monoclinic Ni3Pt4Pd2Fe3 (space group P2/m) was studied in DFT (r2SCAN), where its density of states within about 0.4 eV of the Fermi level equals 0.669 states/eV per atom, its spin polarisation near the Fermi level equals -57.45 % and its largest spin moment on one atom equals 3.414 μB.

In experiments on CoO (NaCl type), the ordered moment is 3.8 μB (for Co, low temperature, type 2 structure, moment 11.5 deg from [001], neutron diffraction). cubic CoO (cobalt(II) oxide) (space group F-43m) (uudd state) was studied in DFT (LDA), where its density of states within about 0.4 eV of the Fermi level equals 1.196 states/eV per atom, its largest spin moment on one atom equals 1.407 μB and its energy relative to the parallel start equals 1.157 meV per Co atom.